Zn10SSe8Te [Cm] / PBE+D3(BJ) (remark: doubtful: it includes the strain energy of another functional's geometry) / enthalpy of formation -0.64 eV atom⁻¹
Cd2SSe [P3m1], P3m1 atomic arrangement with 17% mixed pairs / PW91 (remark: doubtful: it includes the strain energy of another functional's geometry) / enthalpy of formation -0.62 eV atom⁻¹
SrLaZnNbO6 [F-43m] / r²SCAN (remark: doubtful: it includes the strain energy of another functional's geometry) / enthalpy of formation -2.96 eV atom⁻¹
beta-InSe [P63/mmc] / r2SCAN+D3(BJ) (remark: doubtful: it includes the strain energy of another functional's geometry) / enthalpy of formation -0.66 eV atom⁻¹; vs experiment: InSe (phase not stated): formation enthalpy = -0.607 eV/atom (298 K)
InGaAlAs3 [Imm2] / PBE+D3 (remark: doubtful: it includes the strain energy of another functional's geometry) / enthalpy of formation -0.34 eV atom⁻¹
TaW7 [Cmmm] / r2SCAN+SOC (remark: doubtful: it includes the strain energy of another functional's geometry) / enthalpy of formation -0.03 eV atom⁻¹
W3Hf4MoSi8 [Pm] / MACE-MPA-0 (machine-learned potential) (remark: doubtful: it relaxed to a cell whose proportions differ from the given one's by over 8%) / enthalpy of formation -0.40 eV atom⁻¹
LaScY2O6 [R3] / SevenNet-0+D3(BJ) (machine-learned potential) / enthalpy of formation -3.58 eV atom⁻¹
GeTaCSn [P3m1] / r²SCAN (remark: doubtful: it includes the strain energy of another functional's geometry) / enthalpy of formation 0.39 eV atom⁻¹
SnSi2Ge3 [Cc] / GGA-PBEsol / enthalpy of formation 0.04 eV atom⁻¹
RuAl2 [P-3m1] / r²SCAN / enthalpy of formation -0.32 eV atom⁻¹
cubic PbHfO3 [Pm-3m] / DFT-LDA (remark: doubtful: it includes the strain energy of another functional's geometry) / enthalpy of formation -2.87 eV atom⁻¹
In2Al2SbAs3 [R3m] / PET-OMAD-S (machine-learned potential) / enthalpy of formation -0.22 eV atom⁻¹
MgGeO3 [R3m] / rev-vdW-DF2 / enthalpy of formation -1.84 eV atom⁻¹; vs experiment: MgGeO3 (phase not stated): formation enthalpy = -1208.3 kJ/mol (298 K)
Sn3C2Ge [Cm] / MACE-MPA-0 (machine-learned potential) / enthalpy of formation 0.61 eV atom⁻¹
Ag2H2PCl [Pm] / PBE+D3(BJ) / enthalpy of formation 0.13 eV atom⁻¹
Ce2SnPbO6 [R3] / GGA-PBE (remark: doubtful: it includes the strain energy of another functional's geometry) / enthalpy of formation -2.42 eV atom⁻¹
NaAuCl2 [P3m1] / PBE+SOC / enthalpy of formation -0.81 eV atom⁻¹
TaWMo2N2 [P21/m] / SevenNet-0 (machine-learned potential) / enthalpy of formation -0.50 eV atom⁻¹
Ge2Bi2SeTe4 [Cm] / DFT-LDA / enthalpy of formation -0.08 eV atom⁻¹
In2GaAl2P5 [R3m] / WC (remark: doubtful: it includes the strain energy of another functional's geometry) / enthalpy of formation -0.37 eV atom⁻¹
In2GaP3 [P3m1] / DFT-LDA (remark: doubtful: it includes the strain energy of another functional's geometry) / enthalpy of formation -0.25 eV atom⁻¹
TaSi2C3 [P3m1] / DFT-LDA (remark: doubtful: it includes the strain energy of another functional's geometry) / enthalpy of formation 0.56 eV atom⁻¹
Pb2ZrTiO6 [I4mm] / GGA-PBE / enthalpy of formation -2.41 eV atom⁻¹